## Ca3SiO4Br2 (110) surface (P-1), thickness t = 8.8 Å
GAM results
remark: doubtful: it includes the strain energy of another functional's geometry
surface energy: 0.53 J/m2

## Hf2Ge (hafnium germanide) (I4/mcm), Au incorporated on the Ge sublattice (Au_Ge), 1 of 8 replaced
r2SCAN results
remark: doubtful: it includes the strain energy of another functional's geometry
substitution energy: 1.53 eV

## CaAgBi (P63mc), (10-10) surface, 8.3 Å film
r2SCAN results
surface energy: 0.81 J/m2

## Ga5AlP2Sb4 (P1), neutral Ga vacancy (V_Ga) (site 3 of 3), supercell of 24 atoms
r2SCAN results
mean outward shift of the defect site's first shell of neighbours: -0.213 Å
largest shift of a host atom: 0.380 Å